When the aqueous cleavage of the Hf-O bond of Hf(OH)3-OTi(OH)3 (a cluster model of doped or mixed HfO2) by HF2⁻ (3 further explicit waters, etchant at 1 mol/L, a path on which the metal first binds the new group) is calculated with ωB97M-V/SMD//B3LYP-D4 (remark: this method missed its lab check; another path, with a much lower barrier, may be taken instead; the metal has fewer neighbors than in many solids, so may react far more easily than its film; the metal may hold too few waters; ωB97M-V's barriers on metals are below measured ones; forms with a further bridge, which can be much lower, were left out), the Gibbs energy barrier at 25 °C (largest rise from the reactants or any minimum reached first) is 69.2 kJ/mol and the log10 of the Eyring rate per bond in s⁻¹ (25 °C, 1 mol/L of etchant) is 0.7.

We ran ωB97M-V/SMD//B3LYP-D4 on the aqueous cleavage of the Si-H bond of Si(OSiH3)3-H (a cluster model of silicon's native oxide) by two HF (3 further explicit waters, etchant at 1 mol/L, its parts already together, associative path) (remark: this method missed its lab check) and found that its Gibbs energy barrier at 25 °C (largest rise from the reactants or any minimum reached first) is 91.5 kJ/mol and its log10 of the Eyring rate per bond in s⁻¹ (25 °C, 1 mol/L of preassociated etchant) is -3.2.